Calculated properties

[DFT-PBEsol] NiZrSi4 [R-3m], cell parameters taken from TiNiSi4: electronic density of states near the Fermi level (within about 0.2 eV) = 0.241 states/eV per atom
[DFT-PBEsol] Sn2Ag3Ni3 [P4mm], at 4 GPa: electronic density of states near the Fermi level (within about 0.2 eV) = 0.559 states/eV per atom
[DFT (LDA)] W2Mo [Cmme], +1.2% biaxial strain in the (001) plane: electronic density of states near the Fermi level (within about 0.2 eV) = 0.518 states/eV per atom, energy difference ΔE with respect to the unstrained lattice = 6.748 meV atom⁻¹, direction-averaged in-plane stress σip (positive for tension) = 6.166 GPa
[MS2] GaTiLa2O6 [P4/mmm]: electronic density of states near the Fermi level (within about 0.2 eV) = 0.272 states/eV per atom, DOS spin polarization near EF = 61.58 %, maximum spin magnetic moment on a single atom = 0.500 μ_B
[DFT-PBE] fcc copper, +1.6% [110] uniaxial strain, lateral dimensions fixed: electronic density of states near the Fermi level (within about 0.2 eV) = 0.300 states/eV per atom, Fermi velocity averaged over the Fermi surface = 10.88 10⁵ m/s, energy difference ΔE with respect to the unstrained lattice = 2.034 meV atom⁻¹, uniaxial stress (tension positive) = 3.108 GPa
[TPSS] Ta2AsP [Imm2], -0.75% biaxial strain in the (001) plane: electronic density of states near the Fermi level (within about 0.2 eV) = 0.132 states/eV per atom
[WC] WMoS6 [P4/mmm], at 4 GPa (remark: doubtful): electronic density of states near the Fermi level (within about 0.2 eV) = 0.603 states/eV per atom
[DFT-r2SCAN] RuHfSr2O6 [I4/m], -1% equibiaxial strain in (001): electronic density of states near the Fermi level (within about 0.2 eV) = 0.266 states/eV per atom, DOS spin polarization near EF = -100 %, maximum spin magnetic moment on a single atom = 1.473 μ_B
[DFT-r2SCAN] WTa [Cmmm]: electronic density of states near the Fermi level (within about 0.2 eV) = 0.718 states/eV per atom, Fermi velocity averaged over the Fermi surface = 6.609 10⁵ m/s, isotropic shear modulus μ (Hill approximation) = 73.01 GPa, Hill Young's modulus EH = 200.4 GPa, Poisson's ratio (Voigt–Reuss–Hill average) = 0.373, polycrystalline longitudinal sound velocity = 4.455 km s⁻¹
[DFT-PBEsol] TiTaNb2Co4 [Amm2], +1.6% uniaxial strain along [001], other dimensions held: electronic density of states near the Fermi level (within about 0.2 eV) = 0.959 states/eV per atom, energy difference ΔE with respect to the unstrained lattice = 2.777 meV atom⁻¹, uniaxial stress (tension positive) = 4.493 GPa
[DFT-PBE] Zn2Ag3 [R-3m] (remark: doubtful): electronic density of states near the Fermi level (within about 0.2 eV) = 0.259 states/eV per atom
[DFT (LDA)] NbWSiGe [Pmm2]: electronic density of states near the Fermi level (within about 0.2 eV) = 0.531 states/eV per atom
[DFT-r2SCAN] YRuB [P-62m] (remark: doubtful): electronic density of states near the Fermi level (within about 0.2 eV) = 0.709 states/eV per atom
[DFT-r2SCAN] PbGe [F-43m]: electronic density of states near the Fermi level (within about 0.2 eV) = 0.133 states/eV per atom
[WC] ordered Hf0.25Ti0.75Si [Pm], [010] axis strained uniaxially by +3%: electronic density of states near the Fermi level (within about 0.2 eV) = 0.297 states/eV per atom
[DFT-r2SCAN] silicon [Pm-3m], at 5 GPa: electronic density of states near the Fermi level (within about 0.2 eV) = 0.385 states/eV per atom, Fermi velocity averaged over the Fermi surface = 13.72 10⁵ m/s